DFT results

Task: estimate the optB88-vdW result for rhombohedral Zn3Cd5Se6Te2 in R3m.
Answer: calculated energy gap between occupied and unoccupied states 0.000 eV

Q: What does r2SCAN meta-GGA give for rhombohedral MoVTi2C4 in R3m?
A: The density of states within about 0.2 eV of the Fermi energy is 0.439 states/eV per atom.

Q: What does HSE06 hybrid DFT give for tetragonal Mo4WTi5Ta2 in I4/mmm (remark: doubtful: the cell and its end members may not have kept one structure)?
A: The formation energy referenced to the P4/mmm phases of TaW3Mo2 and TaTi3Mo2 is 23.87 meV atom⁻¹.

Q: What does MS-PBEl give for Ge substituting for V in Ba3V2O8 in R-3m (1 in 8)?
A: The net spin magnetization integrated over the cell is 1.001 μB and the largest atomic spin magnetic moment is 0.325 μB.